[rev-vdW-DF2] subsurface interstitial O under the Al-terminated NiAl(100) surface, 1.5 O atoms/nm², most stable site up to 2.15 Å deep: maximum host-atom displacement = 0.83 angstrom, energy cost of distorting the host lattice = 1.14 eV
[harmonic transition-state theory on r2SCAN+rVV10//rev-vdW-DF2] reaction cyclo[CCHCHCHCH]* → CHCHCHCHC* on Al/Cu-terminated η2-CuAl(001) (axes b < c < a) (remark: the same calculation in rev-vdW-DF2 missed its lab check on barriers): log₁₀ of the forward rate constant k_f (s⁻¹) at 200 °C = -13.3, log₁₀ of the forward rate constant k_f (s⁻¹) at 300 °C = -8.8, log₁₀ of the forward rate constant k_f (s⁻¹) at 400 °C = -5.6, log10 of the reverse rate constant in s⁻¹ at 300 °C = -0.3
[ωB97X-D3(BJ)] the product complex of the gas-phase ligand exchange Ta(CH3)F4 + Al(CH3)3 → Ta(CH3)2F3 + Al(CH3)2F, singlet: Ta-F internuclear distance for the bond broken in going from reactants to products = 2.20 angstrom, tantalum-fluorine bond order from Mayer analysis for the bond that the reaction breaks = 0.36, Al-C internuclear distance for the bond broken in going from reactants to products = 3.70 angstrom, aluminum-carbon bond order from Mayer analysis for the bond that the reaction breaks = 0.00, r_Ta–C (bond formed during the reaction) = 2.15 angstrom, Ta–C Mayer BO (bond made in the reaction) = 1.14
[binary-encounter-Bethe (BEB) theory on G0W0 levels//ωB97X-D3(BJ)] gaseous ZrF3, name: zirconium trifluoride (remark: not checked against measurements): total electron impact ionisation cross-section at 10 eV = 0.235 Å², total electron impact ionisation cross-section at 12 eV = 0.458 Å², total electron impact ionisation cross-section at 15 eV = 0.737 Å², total electron impact ionisation cross-section at 20 eV = 2.14 Å², total electron impact ionisation cross-section at 30 eV = 4.34 Å², total electron impact ionisation cross-section at 50 eV = 6.55 Å²
[harmonic transition-state theory on optB88-vdW//rev-vdW-DF2] CH3OH* → CH2OH* + H* on Ir(111) precovered with 9.7 O/nm², 1.03 nm² cell (remark: the same calculation in rev-vdW-DF2 missed its lab check on clean surfaces' barriers; the layer rearranges into a higher form than its reference, and a lower one may exist; the barrier may be too high, as the path starts above the reactants' lowest state; the search may have missed a lower arrangement of the layer): log₁₀ of the forward rate constant k_f (s⁻¹) at 200 °C = -0.6, log₁₀ of the forward rate constant k_f (s⁻¹) at 300 °C = 1.8, log₁₀ of the forward rate constant k_f (s⁻¹) at 400 °C = 3.5, common logarithm of the rate constant of the back reaction in s⁻¹ per site, at 300 °C and unit coverages = 7.8
[r2SCAN+rVV10] borophosphosilicate glass (BPSG) with 3 B and 2 P atoms per 14 Si atoms (Si28B6P4O75 cell), reaction B-O + H2S → B-SH + H-O of one molecule with one B-O bond, at one 1.35 Å bond picked as typical, with the attacked B bonded to 3 O, and the leaving O to 1 B and 1 Si at an angle of 142° to the bond, in the product (remark: the glass is a bond-switching model): Bader atomic charge Q of the attacked boron centre = 2.23 e, AIM charge on the departing oxygen atom = -1.47 e, Bader charge on the S atom of the molecule = -0.55 e, Bader effective charge of the H atom that undergoes transfer = 0.66 e
[PBE0-D3(BJ)/SMD//B3LYP-D4] oxidation of the Ge–Si bond in SiGe (modeled by the cluster Ge(SiH3)2(OH)-SiH3) by H2O2 combined with NH3 in aqueous solution, 3 further explicit waters, etchant at 1 mol/L, its parts already together, an alternative to the lowest path found, multistep oxidation (remark: this method missed its lab check; the vibrations don't confirm a saddle; ωB97M-V's barriers for Ge and SiGe are far above those from measured etch rates): Gibbs free energy barrier at 25 °C (largest rise from the reactants or any preceding minimum) = 53.5 kJ mol⁻¹
[rev-vdW-DF2] parallel bilayer of GaSe-type GaTe midway between AbbA BccB and AbbA CaaC stacking, sites lettered from the bottom, anions in capitals (remark: not checked against measurements; sensitive to the choice of valence shells): energy difference ΔE from the AbbA BccB stacking order = 19.96 meV per unit cell, vdW gap d_vdW (atomic plane to atomic plane) = 3.555 angstrom
[HSE06-D3(BJ)//r2SCAN+rVV10] NH2/NH-terminated β-Si3N4(0001) (6.0 and 6.0 nm⁻², respectively), reaction N-H* + Si(OMe)4 → N-Si(OMe)3* + MeOH (first ligand exchange), 1.50 nm² cell (remark: r2SCAN+rVV10 missed its lab check on barriers; a higher saddle may lie on the way): activation energy E_a measured from the adsorbed state = 1.13 eV, transition-state energy relative to the separated reactants = 0.41 eV, reverse barrier from the adsorbed products = 0.78 eV, overall barrier E_b (biggest climb from any state to a downstream state, up to and including desorption) = 1.13 eV
[HSE06 on r2SCAN geometries] a-In–Ga–Zn–O with cation ratio In:Ga:Zn = 3:2:1, Ga atom (neighbours O at 1.90, 1.94, 1.96 and 1.97 Å; nearest metal In at 2.94 Å; 1.96 Å from the defect) at an O vacancy with one H 2.8 Å away (charge 0; as H on metal; the missing O was bonded to 1 In, 1 Ga and 2 Zn; the metals nearest to the vacant site are Ga at 2.0 Å, In at 2.0 Å, Zn at 2.2 Å, Zn at 2.5 Å and In at 3.6 Å) (remark: a learned potential made the glass; it may ionize in a larger cell; this form is never the stable one in HSE06): s contribution to the local spin moment in the PAW sphere = 0.040 electrons, p component of the local spin magnetization in the PAW sphere = 0.039 electrons, spin-up minus spin-down d occupation in the atom's PAW sphere = 0.013 electrons
[PBEsol on r2SCAN geometries] AlIr (space group Pm-3m, #221), vacancy-mediated migration of rhodium, on Al's site, paired with a vacancy of Al (remark: the same calculation in r2SCAN missed its lab check; may not be converged with the cell's size; an upper bound): Q at fixed vacancy concentration = 2.36 eV
[DFT-HSE06] AlN, Ge_Al–Mg_Al pair, charge +1, spin 1/2, about Cs symmetry, nucleus: Mg with 4 N at 1.99 to 2.20 Å, part of the defect, 2.2 Å from the atom with the most spin (remark: the isotropic part lacks core polarization): isotropic hyperfine constant a(²⁵Mg) = 7.97 MHz, ²⁵Mg axial hyperfine parameter b (A∥ = a + 2b) = -2.12 MHz
[HSE06 on r2SCAN geometries] a-InZnO (In:Zn = 1:5), O atom (bonded to 4 Zn; 3.29 Å from the defect) at an O vacancy with one H 3.5 Å away (charge -1; as H on metal; the missing O was bonded to 1 In and 3 Zn; the metals nearest to the vacant site are In at 1.6 Å, Zn at 1.9 Å, Zn at 2.6 Å, Zn at 2.6 Å and Zn at 3.0 Å) (remark: such values missed their lab check; a learned potential made the glass; metals trap two of the electrons, and in HSE06 such forms are almost never as stable as charge +1; includes a lasting rearrangement of the glass): ¹⁷O quadrupole coupling C_Q (eQV_zz/h) = 1.52 MHz
[RPBE//r2SCAN+rVV10] amorphous SiO2 surface bearing 4.1 OH per square nanometre, etch step (*O)2SiF2 + HF(g) + NH3(g) → (*O)SiF3 + *OH + NH3(g) (HF breaking the Si-O back bond, with NH3 as the proton's relay), at a site where one Si atom starts bonded to F at 1.58, F at 1.58, O at 1.59, O at 1.61 Å, 1.45 nm² cell (remark: not checked against measurements; one patch of a glass that a learned potential made; one site of one small amorphous model; the reference surface relaxed to a lower form; the surface is metastable, as it has a lower form): ΔE_rxn (separated reactants → separated products) = -0.14 eV, reaction energy from the separated reactants to the separated products, at the best site found = -0.57 eV
[rev-vdW-DF2] SiHCl3(ads) → SiCl3(ads) + H(ads) on iPr-amd-precovered (1.3 nm⁻²) Co/Si-terminated CoSi(100), 1.56 nm² cell, iPr-amd: N,N'-diisopropylacetamidinate: Si–H distance in the transition state, breaking bond = 1.68 angstrom, transition-state imaginary-mode wavenumber with immobile slab atoms, sign dropped = 580 1/cm, Bader charge on the adsorbate in the transition state (net) = -0.39 e, ΔZPE‡ (forward) = -0.12 eV
[r2SCAN ΔSCF on r2SCAN+rVV10 geometries] clean (001) face of HfO2 in the monoclinic phase, surface O atom (bonded to 2 Hf, and to C of the adsorbate; 0.1 Å above the adsorbate-free surface's top heavy atom; O-Hf 2.17 to 2.30 Å, O-adsorbate C 1.31 Å) beside reacted hexafluorobutadiene (split into C4F4 (on Hf and O) and 2 × F (on Hf)), coverage 0.95 per nm² (remark: its lab check passed, but had no case like this; the surface is metastable, as it has a lower form; other products may be lower): binding energy E_b of the oxygen 1s level with respect to the vacuum level of the surface without adsorbates (calibrated to one measured line) = 538.05 eV, O 1s core-level shift with respect to the substrate line = 2.01 eV, O 1s initial-state shift vs. the substrate line = 1.02 eV, final-state relaxation term in BE(O 1s) − BE(substrate O 1s) = 0.99 eV
[PBEsol ΔSCF on r2SCAN geometries] HfO4Zr (space group Pc, #7), F_O–Sc_Hf pair, polar orthorhombic phase, Hf and Zr in alternate (001) planes, charge 0, on the O site with 2 Hf at 2.04 to 2.13 Å and 1 Zr at 2.17 Å, atom: Sc with 6 O at 2.11 to 2.31 Å and 1 F at 2.15 Å, part of the defect (remark: such values missed their lab check, which had only other elements): ΔE_B(Sc 2p) relative to Sc_Hf (q = -1) = 0.35 eV
[DFT-r2SCAN] Si, C_Si–Sb_Si pair, net spin 0 μB at charge +1 and 1 μB at charge 0 (remark: the pair isn't bound at some charges; such values missed their lab check): Franck–Condon energy E_FC in final charge state +1, from the ground-state geometry of initial charge state 0 = 0.40 eV, Huang–Rhys factor S for relaxation in charge state +1 from the geometry of charge state 0 = 11, 1D effective phonon energy ħΩ, charge +1, +1/0 CCD = 36 meV, 1D effective phonon energy ħΩ, charge 0, +1/0 CCD = 19 meV
[r2SCAN+rVV10] a free-standing (001) film of 10 cation layers cut from rutile (P42/mnm) TiO2, 2×2 cell, with 2 × (3 O replaced by 2 N) on each face per 84 Å² cell (remark: not checked against measurements): layer-resolved ECoN, cation layer 7 from the higher-E_vac surface = 5.5, layer-resolved ECoN, cation layer 8 from the higher-E_vac surface = 5.6, layer-resolved ECoN, cation layer 9 from the higher-E_vac surface = 4.5, layer-resolved ECoN, cation layer 10 from the higher-E_vac surface = 3.9
[r2SCAN with HSE06 band edges] c-BN, Nb_B center: maximum stable charge state = 2 e, minimum stable charge state = 0.00 e
[r2SCAN+rVV10] polar orthorhombic (Pca21) HfO2 with La on 3.12% of the cation sites and V on 3.12% of the cation sites, stress-free, one quasi-random Hf30LaVO64 cell, lowest unconstrained path found for polarization reversal in 32 formula units (remark: not checked against measurements): barrier height for polarization switching = 41.4 meV per formula unit
[r2SCAN+rVV10] layered hexagonal (held flat) Al0.75Sc0.25N with Zr on 6.25% of the cation sites and compensating vacancies on 2.08% of the cation sites, clamped to the wurtzite phase's (0001) plane at +2% biaxial strain, one quasi-random Al32Sc12Zr3N48 cell (remark: not checked against measurements): total energy relative to the wurtzite-structure film = 102.5 meV per formula unit
[HSE06//r2SCAN+rVV10] GaAs (110) surface, bare before adsorption, with 17.7 × 10¹⁴ F atoms/cm² adsorbed, removal of one surface atom as GaF(g), 1.35 nm² cell (remark: not checked against measurements; a rebuilt layer, which a real surface needn't reach; an upper bound): energy required for removal at the least strongly held site found, any ligands being taken from the surface = 4.00 eV
[r2SCAN+rVV10] amorphous phase of Na2Si2O5, one Ar atom, at one cell's bottleneck, in a ring of 2 Na, 4 Si and 6 O atoms, centred 2.14 Å from the nearest atom of the undisturbed glass, closest contact Ar to O 2.58 Å, at the transition state (remark: a learned potential made the glass): net charge on the Ar atom by Bader partitioning = -0.03 e, maximum atomic displacement of the glass = 0.50 angstrom, strain energy of the glass network = 0.74 eV